DFT results

[DD-RSH-CAM] rutile tin(IV) oxide, Sn-site Sr (Sr(Sn)): displacement of the Sr atom from the lattice site (charge +1) = 0.55 Å, distance from the Sr atom to its nearest neighbour, O (charge 0) = 2.28 Å, displacement of the Sr atom from the lattice site (charge 0) = 0.02 Å